First-principles data

Calculations on a neutral vacancy on the tellurium sublattice (next to 1 Bi and 2 Sb) in a sheet of BiSbTe3 (20-atom supercell) with GGA-PBEsol (remark: doubtful) yield an electron affinity (EA) of 4.42 eV.
With PET-OMat-S (machine-learned potential), we obtain for the (110) facet of MnAu4 [I4/m] (13.6 Å thick layer) a surface energy of 1.00 J/m2.
With PBE+D3(BJ), we obtain for a neutral vacancy on the selenium sublattice (site 3 of 3) in Hf2ZrSe6 [P-3m1] (36-atom host supercell, chemical potentials taken from the elemental phases) a formation enthalpy of 3.80 eV.
Calculations on a neutral vacancy on the nitrogen sublattice in MoRuN2 [P6_3/mmc] (32-atom supercell) with r²SCAN yield an average outward displacement of the defect's nearest neighbors of -0.039 Å and a largest host-atom relaxation distance of 0.182 Å.
Calculations on a neutral Ti interstitial in TiSiC2 [R3m] (28-atom cell) with GGA-PBE yield a largest host-atom relaxation distance of 0.955 Å.
Calculations on Pb2Si3CGe4 [Cm] with GGA-PBE yield a calculated density of 6.097 g/cm3, an avg. NN distance r_NN of 2.387 Å, an a-axis length of 22.15 Å, a lattice parameter b of 3.105 Å, a c-axis lattice parameter of 6.461 Å and a β angle of the conventional unit cell of 100.7 degrees.
With LDA, we obtain for the (10-10) facet of Sc2In [P6_3/mmc] (8.6 Å thick layer) (remark: doubtful: it includes the strain energy of another functional's geometry) a surface energy of 1.54 J/m2.
With r²SCAN, we obtain for SnGe2Si7 [P1] an a-axis length of 3.952 Å, a lattice parameter b of 5.598 Å, a c-axis lattice parameter of 10.46 Å, a calculated density of 3.496 g/cm3, an avg. NN distance r_NN of 2.381 Å and an average distance between Sn and its 4 nearest neighbours of 2.560 Å.
Calculations on a neutral aluminum-on-gallium antisite defect (site 1 of 3) in Ga3AlAs4 [P3m1] (32-atom supercell) with GGA-PBEsol yield an average outward displacement of the defect's nearest neighbors of -0.006 Å and a largest host-atom relaxation distance of 0.007 Å.
Calculations on SnGe4 [C2/m] with GGA-PBE (remark: doubtful) yield a density of electronic states g(E) within roughly 0.2 eV on either side of the Fermi level of 0.051 states/eV per atom.
Measurements on undoped CaSb2O6 (layered structure, P-31m) find a band gap of 3.6 eV. With HSE06+D4, we obtain for a nitrogen-on-oxygen substitution in rosiaite-type calcium metaantimonate (4.17% N substitution) a calculated largest gap near E_F of 3.416 eV, a calculated E_gap (HOMO-LUMO) of 3.416 eV, a total spin magnetic moment of the cell of 1 μ_B and a maximum spin magnetic moment on a single atom of 0.711 μ_B.
With GGA-PBE, we obtain for Ga4SbP3 [P-43m] a formation energy per atom of -0.29 eV/atom.
With LDA, we obtain for a neutral V vacancy in MoVS2Te2 [P3m1] (24-atom cell, from the pure elements) (remark: doubtful: it includes the strain energy of another functional's geometry) a formation enthalpy of 2.85 eV.
With revTPSS, we obtain for the (110) surface of LiSi2N3 [Cmc21] (13.8 Å film) an electron affinity (EA) of 1.57 eV.
With GGA-PBEsol, we obtain for the (100) facet of Cs3BrI2 [Cmmm] (12.6 Å thick layer) a surface energy of 0.13 J/m2.
Calculations on the (100) facet of CeRuPO [P4/nmm] (6.0 Å thick layer) with GGA-PBEsol yield a surface energy of 1.79 J/m2.
With GGA-PBE, we obtain for a zinc-on-copper substitution in CaCuP [P6_3/mmc] (1 out of 8) (remark: doubtful) a density of electronic states g(E) within roughly 0.4 eV on either side of the Fermi level of 0.230 states/eV per atom.
Calculations on a neutral vacancy on the mercury sublattice (site 1 of 2) in CdHg5Te6 [P31m] (36-atom supercell) with GGA-PBEsol yield an average outward displacement of the defect's nearest neighbors of -0.292 Å and a largest host-atom relaxation distance of 0.318 Å.
With GGA-PBE, we obtain for the (0001) surface of alpha-Ga2O3 [R-3c] (9.1 Å film) an IP of 6.83 eV.
With r2SCAN+D3(BJ), we obtain for the (11-20) facet of NaSnN [P6_3mc] (5.0 Å thick layer) an IP of 3.83 eV.
Calculations on Co2NiSi6 [P-3m1] with GGA-PBE yield a formation energy per atom of -0.45 eV/atom.
Calculations on TiAlO3 [R3c] with optB86b-vdW yield a density of electronic states g(E) within roughly 0.4 eV on either side of the Fermi level of 0.507 states/eV per atom, an electron spin polarization in an energy window around E_F of 92.32 % and a maximum spin magnetic moment on a single atom of 0.909 μ_B.
With LDA, we obtain for a neutral Ge vacancy (site 2 of 2) in Ge3SiO8 [C2/m] (36-atom cell, from the pure elements) (remark: doubtful: it includes the strain energy of another functional's geometry) a formation enthalpy of 12.09 eV.
With PET-OMAD-S (machine-learned potential), we obtain for LiGeSiN3 [Cm] a Θ_D (elastic) of 752.8 K.
Calculations on Ti3VO8 [C2/m] with PW91 yield a maximum spin magnetic moment on a single atom of 0.814 μ_B.
Calculations on In substituting for Sn (site 2 of 2) in MgCdSn2O6 [R3] (25% In) with HSE06+D3(BJ) (remark: doubtful) yield a calculated largest gap near E_F of 2.833 eV, a total spin magnetic moment of the cell of 0.999 μ_B and a maximum spin magnetic moment on a single atom of 0.167 μ_B.
With GGA-PBEsol, we obtain for Fe2TeS3 [Pm] an average volume per atom of 15.0 Å³ per atom.
With GFN1-xTB (tight binding), we obtain for a neutral S-on-W antisite in NbWS4 [Pmma] (24-atom cell) (remark: doubtful: the average over energy may be far from the value at the Fermi level itself, and can even change the other way) a density of electronic states g(E) within roughly 0.4 eV on either side of the Fermi level of 0.508 states/eV per atom.
With GGA-PBEsol, we obtain for a neutral Ti vacancy (site 2 of 2) in PbTi4P6O24 [R-3] (35-atom cell) a calculated largest gap near E_F of 2.438 eV and a calculated E_gap (HOMO-LUMO) of 0.000 eV.
With GGA-PBEsol, we obtain for the (11-20) facet of La2Au2SnAs [P-6m2] (4.7 Å thick layer) (remark: doubtful) a density of electronic states g(E) within roughly 0.2 eV on either side of the Fermi level of 0.475 states/eV per atom.
Calculations on a neutral vacancy on the boron sublattice (next to 4 N) in AlB2N2P [Imm2] (30-atom host supercell, chemical potentials taken from the elemental phases) with MACE-MPA-0 (machine-learned potential) yield a formation enthalpy of 0.75 eV.
Calculations on Co3Ag [Pm-3m] with GGA-PBE yield a bulk modulus of 169 GPa.